With r2SCAN meta-GGA, we obtain for InTaO₄ (indium tantalate) (space group I4₁md) a C11 of 426 GPa, a C12 of 28.6 GPa, a C13 of 154 GPa, a C33 of 395 GPa, a C44 of 85.3 GPa and a C66 of 25.9 GPa.
With r2SCAN meta-GGA, we obtain for intermetallic Sc₂MgRh₄In (space group R-3m) a C11 of 248 GPa, a C12 of 105 GPa, a C13 of 102 GPa, a C33 of 252 GPa, a C44 of 70.1 GPa and a C14 of -2.8 GPa.
With r2SCAN meta-GGA, we obtain for WCoP₂ (tungsten cobalt phosphide) (space group P6₃/mmc) a C11 of 373 GPa, a C12 of 144 GPa, a C13 of 151 GPa, a C33 of 434 GPa and a C44 of 166 GPa.
With r2SCAN meta-GGA, we obtain for Ti₆Sn₂Si (titanium tin silicide) (space group P-62m) a C11 of 215 GPa, a C12 of 82.8 GPa, a C13 of 90.4 GPa, a C33 of 149 GPa and a C44 of 77.2 GPa.
With r2SCAN meta-GGA, we obtain for YTa₃O₉ (yttrium tantalum oxide) (space group P1) a C44 of 54.0 GPa, a C55 of 54.7 GPa, a C66 of 116 GPa, a C14 of 5.4 GPa, a C15 of -1.0 GPa and a C16 of -8.0 GPa.
Calculations on PtGe₂ (platinum digermanide) (space group P2₁/c) with r2SCAN meta-GGA yield a C46 of -13.6 GPa.
With r2SCAN meta-GGA, we obtain for La₂MnVS₆ (lanthanum manganese vanadium sulfide) (space group P2₁/c) a C46 of -3.4 GPa.
Calculations on MgZnTi2O6 (space group C2/c) with r2SCAN meta-GGA yield a C46 of 20.8 GPa.
With r2SCAN meta-GGA, we obtain for intermetallic Sr₂Cu₃Ga₂ (space group C2/m) a C11 of 98.6 GPa, a C12 of 35.8 GPa, a C13 of 22.1 GPa, a C22 of 92.5 GPa, a C23 of 43.2 GPa and a C33 of 107 GPa.
Calculations on intermetallic PdAu₂Ga₃ (space group Pmc2₁) with r2SCAN meta-GGA yield a C11 of 147 GPa, a C12 of 99.0 GPa, a C13 of 117 GPa, a C22 of 185 GPa, a C23 of 78.3 GPa and a C33 of 148 GPa.
Calculations on intermetallic LaCoSn (space group C2/m) with r2SCAN meta-GGA yield a C46 of 5.3 GPa.
Calculations on Fe2PdPt3 (space group Fddd) with r2SCAN meta-GGA yield a C11 of 367 GPa, a C12 of 175 GPa, a C13 of 129 GPa, a C22 of 292 GPa, a C23 of 187 GPa and a C33 of 329 GPa.